| formula | space group | case | theory | remark | result |
|---|---|---|---|---|---|
| Sr3Fe2O5I2 | I4/mmm, No. 139 | - | GGA-PBE | - | density of states within about 0.4 eV of the Fermi level 0.285 states/eV per atom; spin polarisation near the Fermi level -24.68 %; largest spin moment on one atom 3.625 μB |
| WMoGeSi3 | Pm, No. 6 | - | optB88-vdW | - | density of states within about 0.4 eV of the Fermi level 0.155 states/eV per atom |
| rock-salt TiC | Fm-3m, No. 225 | - | WC+SOC | - | density of states within about 0.4 eV of the Fermi level 0.161 states/eV per atom |
| Hf3Ni4 | R-3, No. 148 | on the lattice of Ti3Ni4 | LDA | - | density of states within about 0.4 eV of the Fermi level 0.606 states/eV per atom |
| MoGeSi | Pnma, No. 62 | +1.2% biaxial strain in the (001) plane | GGA-PBE | - | density of states within about 0.4 eV of the Fermi level 0.116 states/eV per atom |
| FeSbS4 | Cmmm, No. 65 | - | LDA | doubtful: the average over energy may be far from the value at the Fermi level itself, and can even change the other way | density of states within about 0.4 eV of the Fermi level 0.769 states/eV per atom |
| Li7Ge2 | Cmmm, No. 65 | on the lattice of Li7Sn2 | AM05 | - | density of states within about 0.4 eV of the Fermi level 0.177 states/eV per atom |
| RuCoNi2Si8 | P2/m | - | LDA | - | density of states within about 0.4 eV of the Fermi level 0.257 states/eV per atom |